compound  symmetry  theory  density of states at the Fermi energy [per eV per atom]
AgYGe2  P4/mmm, #123  r2SCAN  0.39
Rh2CrGa  I4/mmm  r2SCAN  0.42
Zn2CoSc  Cmcm, #63  r2SCAN  0.46
NiYSiN  P4/nmm, #129  r2SCAN  0.40
SnGaCo  I4/mmm, #139  r2SCAN  0.34
fluorite-type CoSi2  Fm-3m  r2SCAN  0.32
Cu2MnGaSe4  I-4  r2SCAN  0.38
ordered VW0.5Mo0.5  P4/mmm, #123  r2SCAN  0.71
Rh4MgCa2As3  P-4m2, #115  r2SCAN  0.59
Ni21Yb2B6  Fm-3m, #225  r2SCAN  0.84
Ti4AlGe7  I-4m2  r2SCAN  0.22
URuSn  P-62m  r2SCAN  0.55
AlPt3O8  R-3m, #166  r²SCAN+rVV10  0.32
Ba4Pd3Si  Pmm2  r2SCAN  0.50
Au3In  Pmmn  r2SCAN  0.31
Zn7Ir5Ca  Imm2, #44  r2SCAN  0.56